Calculated properties

| Formula | Space group | Case | Functional | Remark | Net spin moment of the cell [μB] | Largest spin moment on one atom [μB] |
|---|---|---|---|---|---|---|
| NbTaLiNaO6 | C2 | neutral interstitial Cu, supercell size: 30 atoms | r²SCAN | - | 1 | 0.303 |
| Be4Se3S | P-43m | neutral Be vacancy, 64-atom cell | r²SCAN | - | 1.98 | 0.184 |
| Al2InScN4 | Pm | neutral N-site vacancy (next to 1 Al, 2 In and 1 Sc), supercell size: 32 atoms | PBE | doubtful: the moment doesn't fit the electron count, so bands are partly filled on this k-mesh | 0.776 | 0.059 |
| AlCuCo | F-43m | substitutional Ag on the Cu site, 1/8 substitution | PBEsol | - | 6.085 | 0.860 |
| HgKSb | P63/mmc | neutral antisite Hg on the Sb sublattice, supercell size: 24 atoms | PBEsol | doubtful | 0.334 | 0.022 |
| manganese selenide | C2/m | substitutional Cl on the Se site, biaxial ε∥ = +2% on (11-20), doping level 1/18 | PBEsol | doubtful | 0.001 | 4.066 |
| Cs2FI | P4/mbm | substitutional S on the I site, 1/8 substitution | r²SCAN | - | 0.999 | 0.505 |
| LiNa2N3O6 | Cm | neutral Na-site vacancy, supercell size: 24 atoms | RPBE | - | 1 | 0.302 |
| Al4Ga3P7 | R3m | substitutional Sn on the P site (site 4 of 7), 14.3% Sn-doped | r²SCAN | doubtful | 0.306 | 0.066 |
| CdZn5S5Se | P3m1 | neutral Zn vacancy (site 1 of 5), 36-atom cell | PBE | doubtful: the moment doesn't fit the electron count, so bands are partly filled on this k-mesh | 0.751 | 0.096 |
| In6SbAs2P3 | P31m | Pb substituting for In (next to 1 As and 3 P), 5.56% Pb | PBE | doubtful | 0.500 | 0.056 |
| RbTl5Cl5Br | Pmmm | neutral Cl-site vacancy (site 1 of 3), supercell size: 24 atoms | LDA | doubtful | 0.000 | 0.000 |